| Compound | Symmetry | Case | Method | Remark | Result |
|---|---|---|---|---|---|
| Au | Fm-3m | Zr solute atom at an Au lattice site, coherent TB on (111),, referenced to the corresponding site in the bulk crystal | r2SCAN (VASP) | not checked against measurements | site energy ΔE in a hexagonal (ABA) stacking environment, 0.0 Å from the central plane of the planar defect 0.041 eV; site energy at 2.4 Å from the fault center (cubic stacking) -0.007 eV; site energy at 4.8 Å from the fault center (cubic stacking) -0.003 eV |
| Ir | Fm-3m | solute Mn on the (111) surface, unreconstructed, with the B step (close-packed, with a triangular microfacet), on the vicinal (332) surface with terraces 12.5 Å wide, one Mn per 8.1 Å of step, relative to Mn in place of a top-layer Ir atom in the terrace's middle | r2SCAN+rVV10 on rescaled PBEsol geometries | not checked against measurements; a single point with large forces left, so relaxing it would change the energy | substitutional site energy at a step-edge Ir position -0.45 eV; site energy E_site of an impurity substituting for an outermost-layer Ir atom at the bottom of the step 0.30 eV; energy of the adatom site at the step, with the extra Ir atom at its bulk chemical potential -0.14 eV; site energy of the solute adsorbed on the terrace, with a bulk reservoir for the extra iridium atom 0.55 eV |
| Mo | Im-3m | solute Pb on the (110) surface, unreconstructed, with the step along [1-11], on the vicinal (5 4 -1) surface with terraces 11.5 Å wide, one Pb per 8.1 Å of step, relative to Pb in place of a top-layer Mo atom in the terrace's middle | RPBE on rescaled PBEsol geometries | not checked against measurements | substitutional site energy at a step-edge Mo position -0.30 eV; energy of the adatom site at the step, with the extra Mo atom at its bulk chemical potential -0.33 eV; site energy of the solute adsorbed on the terrace, with a bulk reservoir for the extra molybdenum atom 0.25 eV |
| AsGa | F-43m | substitutional Mn on the Ga sublattice at an anti-phase boundary on (110), slid along the fault plane from the ideal geometry, net charge -1, vs. the equivalent bulk site | r2SCAN (VASP) | not checked against measurements; the reference site may not be converged | site energy ΔE with a coordination shell of 1 Ga and 3 As, 0.9 Å from the central plane of the planar defect 0.476 eV; segregation energy at a site with 4 arsenic neighbours, 3.0 Å from the fault centre -0.088 eV; segregation energy at a site with 4 arsenic neighbours, 5.0 Å from the fault centre 0.012 eV; segregation energy at a site with 4 arsenic neighbours, 7.0 Å from the fault centre -0.040 eV |
| C | Fd-3m | Te_C at the (111) intrinsic stacking fault, charge q = 0, vs. the same site in the bulk crystal | r2SCAN (VASP) | not checked against measurements; a lower structure may be missing | site energy ΔE in a hexagonal (ABA) stacking environment, 0.3 Å from the central plane of the planar defect -1.119 eV; site energy ΔE in a hexagonal (ABA) stacking environment, 1.8 Å from the central plane of the planar defect -0.373 eV; site energy at 2.3 Å from the fault center (cubic stacking) -0.774 eV; site energy at 3.9 Å from the fault center (cubic stacking) 0.321 eV; site energy at 10.1 Å from the fault center (cubic stacking) 0.003 eV |
| Rh | Fm-3m | solute element Co at the (111)-oriented free surface, unreconstructed vicinal (332) surface, close-packed B-type steps (triangular microfacet), terrace width 12.3 Å, one Co per 8.0 Å of step length, relative to Co substituting for a surface Rh atom at the terrace center | LDA on rescaled PBEsol geometries | not checked against measurements | substitutional site energy at a step-edge Rh position -0.14 eV; site energy E_site of an impurity substituting for an outermost-layer Rh atom at the bottom of the step 0.05 eV; energy of the adatom site at the step, with the extra Rh atom at its bulk chemical potential 0.36 eV; site energy of the solute adsorbed on the terrace, with a bulk reservoir for the extra rhodium atom 1.18 eV |
| CdSe | P63mc | Al substituting for Cd at the I2 intrinsic stacking fault on (0001), q = +1, with respect to the same defect in the bulk on the polar fault's low-energy side | HSE06 on r2SCAN geometries (VASP) | not checked against measurements; uncertain by about 0.01 eV from the potential step across the fault | site energy at 0.4 Å from the fault center toward the cation face (cubic stacking) 0.024 eV; site energy E_site in cubic (ABC) stacking at a distance of 3.1 Å from the central plane of the fault in the anion-face direction -0.005 eV |
| AsB | F-43m | interstitial Li atom at a coherent twin interface on the (111) plane, rotation twin, charge state +1, relative to its most stable bulk site on the lower-energy side of the polar boundary | PBEsol on rescaled r2SCAN geometries (VASP) | not checked against measurements; uncertain by about 0.005 eV from the potential step across the fault | site energy at 2.4 Å from the fault center toward the cation face, next to 4 B 0.018 eV; site energy E_site for a position adjacent to 4 B and offset 3.1 Å from the middle of the fault toward the anion-polar face -0.001 eV |
| Al3Sc | Pm-3m | substitutional Ta on the Sc sublattice at an anti-phase boundary on (111), displacement vector 1/2[1-10], relative to its bulk site | r2SCAN (VASP) | not checked against measurements; the reference site may not be converged | site energy ΔE with a coordination shell of 11 Al and 1 Sc, 1.2 Å from the central plane of the planar defect -0.492 eV; segregation energy at a site with 12 aluminum neighbours, 3.5 Å from the fault centre -0.080 eV; segregation energy at a site with 12 aluminum neighbours, 5.9 Å from the fault centre 0.020 eV; segregation energy at a site with 12 aluminum neighbours, 8.3 Å from the fault centre -0.046 eV |
| Cu | Fm-3m | solute element Ge at the (111)-oriented free surface, unreconstructed vicinal (332) surface, close-packed B-type steps (triangular microfacet), terrace width 11.7 Å, one Ge per 7.6 Å of step length, relative to Ge substituting for a surface Cu atom at the terrace center | RPBE on rescaled PBEsol geometries | not checked against measurements; sensitive to the k-mesh | substitutional site energy at a step-edge Cu position -0.15 eV; site energy E_site of an impurity substituting for an outermost-layer Cu atom at the bottom of the step 0.40 eV; energy of the adatom site at the step, with the extra Cu atom at its bulk chemical potential 0.18 eV; site energy of the solute adsorbed on the terrace, with a bulk reservoir for the extra copper atom 0.79 eV |
| W | Im-3m | solute Ru on the (110) surface, unreconstructed, with the step along [1-11], on the vicinal (5 4 -1) surface with terraces 11.6 Å wide, one Ru per 8.2 Å of step, relative to Ru in place of a top-layer W atom in the terrace's middle | r2SCAN+rVV10 on rescaled PBEsol geometries | not checked against measurements | substitutional site energy at a step-edge W position -0.41 eV; site energy E_site of an impurity substituting for an outermost-layer W atom at the bottom of the step 0.42 eV; energy of the adatom site at the step, with the extra W atom at its bulk chemical potential 0.04 eV; site energy of the solute adsorbed on the terrace, with a bulk reservoir for the extra tungsten atom 0.26 eV |
| Al | Fm-3m | interstitial B atom at a coherent twin interface on the (111) plane, relative to the most stable bulk site | RPBE on rescaled r2SCAN geometries (VASP) | not checked against measurements | segregation energy at a site with 6 aluminum neighbours, 1.2 Å from the fault centre -0.236 eV |